Simulation summary

C14 ZrMn2
functional: PBEsol
crystal density: 8.076 g/cm3
nearest-neighbor distance averaged over all atoms: 2.555 angstrom
a-axis length: 4.857 angstrom
cell parameter along the c axis: 8.095 angstrom
mean distance between the zirconium site and the 16 closest atoms: 2.897 angstrom
measured: a = 5.026, c = 8.258 Å (C14)

wurtzite AlP in P63mc
functional: rSCAN
volume: 20.5 Å³/atom